DFT results

When a neutral vacant Al site in monoclinic V7Al45 (space group C2/m, monoclinic) (under Al-rich conditions, 8j site with fractional coordinates 0.07, 0.32, 0.99) is calculated with r²SCAN, the E_f (unrelaxed) is 1.33 eV and the change in total magnetic moment is 0.0 μ_B. We ran r²SCAN on a tetragonal Ce2O2Te(001) slab (space group I4/mmm, tetragonal) (terminated by a half layer of Te, with Ce beneath) and found that its direction-averaged surface stress (tensile positive) is 0.2 N/m.